## zincblende InP, substitutional Cd on the In site paired with substitutional Zn on the In site
HSE06 results
binding energy (positive if they attract) (Cd_In(-1) + Zn_In(-1) → Cd_In–Zn_In(-2)): -0.29 eV

## monoclinic ZrO2, substitutional Ge on the Zr site paired with substitutional La on the Zr site
HSE06 results
remark: the host may rearrange around Ge_Zr–La_Zr(+1)
binding energy (positive if they attract) (Ge_Zr(+1) + La_Zr(0) → Ge_Zr–La_Zr(+1)): 0.70 eV

## monoclinic HfO2, substitutional Zr on the Hf site paired with a missing Hf atom
HSE06 results
remark: the host may rearrange around Zr_Hf–v_Hf(+1); a lower state of Zr_Hf–v_Hf(+1) may be missing; v_Hf(+1) can rearrange into a lower defect; the host may rearrange around v_Hf(+1); a lower state of v_Hf(+1) may be missing
binding energy (positive if they attract) (Fermi level at the host's own trapped hole's level): 0.03 eV

## zircon-type HfSiO4, Si antisite on the Hf site paired with a missing Hf atom
PBE0 results
binding energy (positive if they attract) (Si_Hf(0) + v_Hf(0) → Si_Hf–v_Hf(0)): 2.01 eV
binding energy (positive if they attract) (Si_Hf(0) + v_Hf(-1) → Si_Hf–v_Hf(-1)): 2.73 eV
binding energy (positive if they attract) (Si_Hf(0) + v_Hf(-2) → Si_Hf–v_Hf(-2)): 2.80 eV

## 4H-SiC [P63mc, #186], substitutional Be on the Si site paired with substitutional Sc on the Si site
HSE06 results
remark: Be_Si–Sc_Si can rearrange into a lower defect
binding energy (positive if they attract) (Fermi level at mid-gap): -0.33 eV
binding energy (positive if they attract) (Fermi level at the conduction band's bottom): -0.81 eV
binding energy (positive if they attract) (between neutral defects): 1.00 eV

## alpha-quartz GeO2 [P3121], F on O's site next to a vacancy of Ge
PBE0 results
remark: F_O–v_Ge(+1) can rearrange into a lower defect; F_O–v_Ge can rearrange into a lower defect; v_Ge can rearrange into a lower defect
binding energy (positive if they attract) (F_O(+1) + v_Ge(0) → F_O–v_Ge(+1)): 2.42 eV

## C-type Sc2O3, substitutional Al on the Sc site paired with substitutional Mg on the Sc site
HSE06 results
remark: the host may rearrange around Al_Sc–Mg_Sc(+2); the host may rearrange around Mg_Sc(+1)
binding energy (positive if they attract) (Fermi level at the host's own trapped hole's level): 0.16 eV

## wurtzite GaN, substitutional B on the Ga site paired with substitutional F on the N site
r2SCAN results
binding energy (positive if they attract) (B_Ga(0) + F_N(+2) → B_Ga–F_N(+2)): 1.18 eV
binding energy (positive if they attract) (B_Ga(0) + F_N(0) → B_Ga–F_N(0)): 1.08 eV

## bixbyite In2O3 [Ia-3], C on O's site next to Hf on In's site
HSE06 results
remark: C_O–Hf_In(+7) may not be converged; C_O(+6) may not be converged
binding energy (positive if they attract) (Fermi level at the host's own trapped hole's level): -2.37 eV

## theta-Al2O3 [C2/m], Hf on Al's site next to a vacancy of Al
PBE0 results
binding energy (positive if they attract) (Hf_Al(+1) + v_Al(0) → Hf_Al–v_Al(+1)): 0.38 eV
binding energy (positive if they attract) (Hf_Al(+1) + v_Al(-1) → Hf_Al–v_Al(0)): 0.63 eV
binding energy (positive if they attract) (Hf_Al(+1) + v_Al(-2) → Hf_Al–v_Al(-1)): 1.19 eV

## h-BN [P63/mmc], Al on B's site next to C on B's site
HSE06 results
remark: some electrons of Al_B–C_B(-2) may be the host's own; the host may rearrange around Al_B–C_B(-2); some electrons of Al_B(-2) may be the host's own
binding energy (positive if they attract) (Fermi level at the conduction band's bottom): 0.12 eV

## β-Ga2O3, substitutional C on the O site paired with Li at an interstitial site
PBE0 results
binding energy (positive if they attract) (C_O(0) + Li_i(+1) → C_O–Li_i(+1)): 0.20 eV
binding energy (positive if they attract) (C_O(-2) + Li_i(+1) → C_O–Li_i(-1)): 1.20 eV